Calculated properties

crystal & case & method & remark & result \\
\hline
a-InGaZnO$_4$ functionalized with OH at 6.9 groups/nm² & Cl atom (in Cl4Ta; bonded to Ta) of reacted TaCl5 (split into Cl4Ta (on In and O) and Cl (on Ga)), coverage 0.86 per nm² & r²SCAN ΔSCF on r²SCAN+rVV10 geometries & its lab check passed, but had no case like this; one small patch, and a learned potential made the glass; the surface is metastable, as it has a lower form; other products may be lower & BE(Cl 2p3/2) relative to E$_{vac}$ of the surface prior to adsorption (single-line experimental calibration) 202.96 eV \\
hydrogen-passivated Si(100)-2×1 surface with a single H on every dimer atom & Cl atom (bonded to Ga; one of 3 alike) of intact adsorbed GaCl3, coverage 0.85 per nm² & HSE06 ΔSCF on r²SCAN+rVV10 geometries & its lab check passed, but had no case like this; at best metastable, as a reacted form is lower & BE(Cl 2p3/2) relative to E$_{vac}$ of the surface prior to adsorption (single-line experimental calibration) 203.79 eV \\
pristine Mo(110) & Cl atom (bonded to Si; one of 2 alike) of intact adsorbed Si2Cl6, coverage 0.89 per nm² & r²SCAN ΔSCF on r²SCAN+rVV10 geometries & its lab check passed, but had no case like this; at best metastable, as a reacted form is lower; a charge-transfer final state, so the main line may lie higher & Fermi-referenced Cl 2p3/2 XPS binding energy calibrated to a single measured peak 200.61 eV \\
clean RuAl(110) surface & Cl atom (bonded to Ta, and to Ru of the surface; one of 4 alike) of intact adsorbed TaCl5, coverage 1.00 per nm² & PBEsol ΔSCF on r²SCAN+rVV10 geometries & its lab check passed, but had no case like this; at best metastable, as a reacted form is lower & Fermi-referenced Cl 2p3/2 XPS binding energy calibrated to a single measured peak 198.86 eV \\
(101) face of alpha-cristobalite SiO$_2$ carrying 4.9 hydroxyls per square nanometre as single silanols & Cl atom (in Cl2HMoOS; bonded to Mo; one of 2 alike) of the adsorbed product of the step O-MoOCl3* + H2S → O-MoOCl2(SH)* + HCl (earlier: MoOCl4 binds at O-H and loses Cl as HCl), coverage 0.61 per nm² & r²SCAN ΔSCF on r²SCAN+rVV10 geometries & its lab check passed, but had no case like this; the product may have lower forms & BE(Cl 2p3/2) relative to E$_{vac}$ of the surface prior to adsorption (single-line experimental calibration) 205.09 eV \\
Cl/Ge(111) (1 ML, one Cl on each top Ge) & surface Cl atom (bonded to Ge; level with the surface's top heavy atom; one of 9 alike) & PBEsol ΔSCF on r²SCAN+rVV10 geometries & - & Cl 2p3/2 ionization potential (IP, relative to vacuum, aligned to one experimental line) 204.22 eV \\
pristine Rh(111) & Cl atom (in Cl5W; bonded to W, and to 2 Rh of the surface) of reacted WCl6 (split into Cl5W (on Rh) and Cl (on Rh)), coverage 1.01 per nm² & PBEsol ΔSCF on r²SCAN+rVV10 geometries & its lab check passed, but had no case like this; other products may be lower & Fermi-referenced Cl 2p3/2 XPS binding energy calibrated to a single measured peak 198.68 eV \\
Ru(0001)-(2×2) with 0.25 ML of O in hcp sites & Cl atom (bonded to Ti, and to Ru of the surface; one of 2 alike) of intact adsorbed TiCl4, coverage 0.99 per nm² & RPBE ΔSCF on r²SCAN+rVV10 geometries & its lab check passed, but had no case like this; partly dissociated, with a bond stretched by over 18%; at best metastable, as a reacted form is lower; a bond of the surface opens & Fermi-referenced Cl 2p3/2 XPS binding energy calibrated to a single measured peak 198.27 eV \\